Calculated properties

LDA gives Ba4MgZnBi4 (I222, No. 23) a directional harmonic mean hole mass ⟨1/m_h*⟩⁻¹ of 0.186 mₑ.